First-principles data

| Formula | Symmetry | Case | Functional | Remark | Result |
|---|---|---|---|---|---|
| orthorhombic CoPtB | Ima2 | - | BLYP | - | N(E) within ~0.2 eV of E<sub>F</sub> 0.886 states/eV per atom |
| monoclinic TiO | - | biaxially strained by -2% in the (001) plane | GGA-PBE | - | maximum distance from O to its first-shell neighbors 2.155 Å; strain along the (001) plane normal 1.552 % |
| orthorhombic SrZnF<sub>4</sub> | Cmc2<sub>1</sub> | - | r2SCAN+rVV10 | doubtful | directionally averaged hole effective mass (harmonic mean) 2.184 m_e |
| monoclinic LiAu<sub>7</sub>O<sub>4</sub> | C2/m | - | GGA-PBE | - | directionally averaged hole effective mass (harmonic mean) 0.325 m_e |
| tetragonal LaMnFeGe<sub>2</sub> | I-4m2 | under uniaxial strain of +4.5% in the [110] direction, other dimensions fixed | GGA-PBEsol | - | magnetic moment 0.94 μB per atom |
| Na2FeO3 | Cmc21 | - | revTPSS | - | calculated electronic band gap 0.46 eV |
| trigonal PbGeNAs | P3m1 | - | GGA-PBE | - | average volume per atom 19.8 Å³/atom |
| tetragonal CaIrSi<sub>3</sub> | I4mm | - | GGA-PBE | - | N(E) within ~0.2 eV of E<sub>F</sub> 0.383 states/eV per atom |
| rhombohedral Ga<sub>4</sub>PbSi | R3m | uniaxially strained by -2% along [0001] | GGA-PBEsol | - | lattice parameter a 3.927 Å; unit cell dimension c 27.88 Å; calculated density 6.878 g/cm³; mean nearest-neighbor separation 2.680 Å; shortest bond length from Si to its first coordination sphere 2.583 Å; maximum distance from Si to its first-shell neighbors 2.654 Å |
| TaNiAl2 | I-4m2 | +3% uniaxial strain along [110], other dimensions held | LDA | - | N(E) within ~0.2 eV of E<sub>F</sub> 0.764 states/eV per atom; average v<sub>F</sub> 3.142 10⁵ m/s; energy relative to the unstrained structure 11.63 meV atom⁻¹ |
| MoSSe | P-6m2 | - | PBE+D3(BJ) | - | effective mass of electrons 0.63 m_e |
| trigonal CrBr<sub>2</sub> | P-3m1 | - | LDA (VWN) | - | DOS(E<sub>F</sub>) 1.417 states/eV per atom; average v<sub>F</sub> 1.476 10⁵ m/s; spin polarisation of the electronic states near the Fermi level 100 %; maximum site-projected spin moment 3.520 μB |